| formula | symmetry | functional | result |
|---|---|---|---|
| GdCd4O(BO3)3 | Cm, no. 8 | vdW-DF3-opt2 | heat of formation -2.2 eV/atom |
| Al2W3O12 | Pbcn, no. 60 | r²SCANh | calculated smallest direct gap 6.02 eV |